Calculated properties

| crystal | symmetry | method | result | lab value |
|---|---|---|---|---|
| Hf3 N2 O3 | Cm, #8 | r2SCAN | elastic tensor component C11 338 GPa; elastic tensor component C12 156 GPa; elastic tensor component C13 98.5 GPa; elastic tensor component C22 328 GPa; elastic tensor component C23 132 GPa; elastic tensor component C33 320 GPa | - |
| Cu1 F2 La2 N2 | I4/mmm, #139 | r2SCAN | E_form -2.2 eV atom⁻¹ | - |
| Ba1 Cu1 Pd1 Si2 | I-4m2, #119 | r2SCAN | energy width ΔE of the hyperbolic window 0.00 eV; ⟨ε_2^inter⟩ (800–2500 nm) 19 | - |
| Ba1 C2 Ca1 O6 | C2/c, #15 | r2SCAN | convex hull distance ΔE_hull 10 meV/atom; energy of cohesion 6.07 eV atom⁻¹; mass density 3.67 g/cc | Ba1 C2 Ca1 O6 (barytocalcite, P21/m): density 3.66 g/cm³ |
| F6 Pd1 Sr1 Zn1 | P312, #149 | r2SCAN | electron band mass 19.00 mₑ | - |
| Ag3 Bi3 Ge1 S8 | R-3m, #166 | r2SCAN | cell volume per atom 23 Å³ per atom | - |
| As2O5 | P212121 | r2SCAN shifted to the HSE06 gap | photon energy at which the direct absorption coefficient reaches 1 μm⁻¹ 4.63 eV; calculated absorption threshold measured from the band-gap energy 0.86 eV; photon energy at which the direct absorption coefficient reaches 10 μm⁻¹ 5.55 eV; α at 589 nm (direct transitions only) 0.00 per μm; maximum theoretical PV efficiency for a 0.5-micrometer-thick absorber (direct absorption only) 0.0 % | - |
| In4 Zn1 | I4/mmm, #139 | r2SCAN | energy width ΔE of the hyperbolic window 0.00 eV; ⟨ε_2^inter⟩ (800–2500 nm) 56 | - |
| As1 O4 Ta1 | C2/m, #12 | r2SCAN+rVV10 | EFG tensor eigenvalue V_zz for Ta -28.2 ×10²¹ V/m²; Ta-site field-gradient asymmetry parameter 0.11; unsigned quadrupole coupling constant (QCC) of Ta 2164 MHz; highest nuclear quadrupole resonance frequency of tantalum 463 MHz; EFG tensor eigenvalue V_zz for As -28.7 ×10²¹ V/m²; As-site field-gradient asymmetry parameter 0.33 | - |
| Sb1 Te1 Y1 | Pnma, #62 | HSE06 | calculated bandgap energy 0.5 eV | - |
| Ag2 Pd1 Sr2 | C2/m, #12 | r2SCAN | optical dielectric constant (real part, 633 nm) -3.4; ε_2 at 633 nm 12 | - |
| SrAg2F6 | Cmcm | r2SCAN | net spin moment 0.0 μB/atom | - |
| C14H16CdN10O8 | P-1, #2 | r2SCAN+rVV10 | calculated bandgap energy 3.3 eV | - |
| Ag1 As4 Bi6 O20 | P-1, #2 | r2SCAN | electron band mass 7.70 mₑ | - |
| Ag1 Ba4 Bi3 O12 | Im-3m, #229 | r2SCAN | Bi-site field-gradient asymmetry parameter 0.00; unsigned quadrupole coupling constant (QCC) of Bi 362 MHz; highest nuclear quadrupole resonance frequency of bismuth 60.4 MHz | - |
| F10 H1 P1 Pb2 | P-1, #2 | r2SCAN+rVV10 | band gap pressure coefficient 0.9 meV/GPa; calculated slope of E_g versus the natural logarithm of volume -0.04 eV; calculated slope of the minimum direct gap vs. ln(V/V_0) -0.04 eV; K 42.9 GPa | - |
| B1 Ir2 Si2 Sr2 | C2/m, #12 | r2SCAN | ⟨ε_2^inter⟩ (800–2500 nm) 15 | - |
| hexagonal MnPtGa | P63/mmc, #194 | r2SCAN | μ_Mn 4.03 μB; μ_Pt 0.12 μB; μ_Ga -0.06 μB | - |
| C2 Hf4 S1 Sb1 | P-6m2, #187 | r2SCAN | bare intraband plasma frequency ħω_p 3.93 eV; unscreened plasma energy (minimum over polarisation directions) 2.19 eV; lowest plasmon energy 20.13 eV; plasmonic quality factor −ε_1/ε_2 at 633 nm 0.29; solar absorptivity of the opaque material 44 %; T_lum (film thickness 10 nm) 34 % | - |
| C17H9ClO3 | P-1 | r2SCAN+rVV10 shifted to the HSE06 gap | refractive index at 589 nm for light polarized at 27° to a 1.76; index of refraction at 589 nm for light polarized 32° from the c-axis 1.94; n (λ = 589 nm, E at 21° to b) 2.08 | - |
| Nb1 Ru1 Ti4 | C2/m, #12 | r2SCAN | average Ti Bader charge 0.80 e; average Nb Bader charge -0.75 e; average Ru Bader charge -2.47 e | - |
| Ba1 Pd2 Si2 | Cmcm, #63 | r2SCAN | Ba 5d partial density of states at the Fermi level per eV per Ba atom 0.23; Pd 4d partial density of states at the Fermi level per eV per Pd atom 0.17; Si 3p partial density of states at the Fermi level per eV per Si atom 0.30 | - |
| Co1 Cu2 Ga1 | P4/mmm, #123 | r2SCAN | μ_Co 1.74 μB | - |
| La3 Sc1 Y2 | Cmmm, #65 | r2SCAN | Sc 3d orbital occupancy per atom 1.6; band center ε_3d − E_F of occupied Sc states -0.84 eV | - |
| Ba1 Eu2 O7 Ti2 | I4/mmm, #139 | r2SCAN | E_form -3.4 eV atom⁻¹ | - |
| As2 Au3 Cs3 | R-3m, #166 | r2SCAN+rVV10 | As 4p orbital occupancy per atom 4.2; barycentre of the filled part of the As 4p band referenced to the valence band edge E_v -1.91 eV | - |
| Mn1 Nb4 Rh5 | P4/mmm, #123 | r2SCAN | average Nb Bader charge 1.05 e; average Mn Bader charge 0.76 e; average Rh Bader charge -1.00 e | - |
| Cs2Ce2SnSe6 | C2/m | r2SCAN+rVV10 | average Bader volume of Cs 39.2 Å3; average Bader volume of Ce 19.8 Å3; average Bader volume of Sn 23.7 Å3; average Bader volume of Se 38.4 Å3 | - |
| Rb2CdZnCl6 | R-3 | r2SCAN with spin–orbit coupling | r2SCAN-calculated gap including spin-orbit effects 2.58 eV | - |
| As2 Mg1 Ni4 | P42/mnm, #136 | r2SCAN | worst-axis resistivity scaling figure of merit ρ_0 × λ 17.1 ×10⁻¹⁶ Ω m² | - |
| Hf2 In1 N1 Sc1 | P4/mmm, #123 | r2SCAN | bare intraband plasma frequency ħω_p 3.82 eV; unscreened plasma energy (minimum over polarisation directions) 3.60 eV; lowest plasmon energy 13.65 eV; solar absorptivity of the opaque material 50 %; T_lum (film thickness 10 nm) 19 %; energy width ΔE of the hyperbolic window 0.00 eV | - |
| Ga1 Mn1 O6 Rh1 | P42nm, #102 | r2SCAN+U | Mn 3d orbital occupancy per atom 4.7; band center ε_3d − E_F of occupied Mn states -4.41 eV; Ga 4s orbital occupancy per atom 0.5; band center ε_4s − E_F of occupied Ga states -6.48 eV; Ga 4p orbital occupancy per atom 0.7; band center ε_4p − E_F of occupied Ga states -4.71 eV | - |